At the level of a mean-field microkinetic model on optB88-vdW//rev-vdW-DF2 (worse than guessing on published processes), thermally activated ALD of rhodium on Rh(100) with [RhCp(η4-butadiene)] in the first half-cycle and O₃ in the second (doses: 10 Pa for 2 s then 100 Pa for 10 s, with 5 s purges) (remark: this model missed its lab check; the precursor already loosens a ligand as it lands; the model has no sink for the precursor's carbon, so any that stays limits growth; saturation is unsure, as dense layers rebuild the surface; self-limited growth) shows a net growth per cycle (GPC) of Rh at 200 °C of 2.8 atoms/nm², a net growth per cycle (GPC) of Rh at 300 °C of 2.3 atoms/nm² and a net growth per cycle (GPC) of Rh at 400 °C of 2.0 atoms/nm².

According to a mean-field microkinetic model on rev-vdW-DF2 (worse than guessing on published processes), RhSi growth on the Si-terminated (011) surface of MnP-type RhSi (lattice parameters b < a < c) by thermal ALD with Rh(CH₂CHCH₂)₃ first, SiH₄ second and H₂ third (doses: 10 Pa for 2 s then 100 Pa for 10 s then 100 Pa for 10 s, with 5 s purges) (remark: this model missed its lab check; depends on steps whose barriers are unknown; growth from the precursor alone may be false; the precursor already loosens a ligand as it lands; the model has no sink for the precursor's carbon, so any that stays limits growth; self-limited growth; the deposit may be partly another silicide or the metal) has a net growth per cycle (GPC) of Rh at 100 °C of 2.0 atoms/nm², a net growth per cycle (GPC) of Si at 100 °C of 2.7 atoms/nm², a net growth per cycle (GPC) of Rh at 300 °C of 3.3 atoms/nm² and a net growth per cycle (GPC) of Si at 300 °C of 4.4 atoms/nm².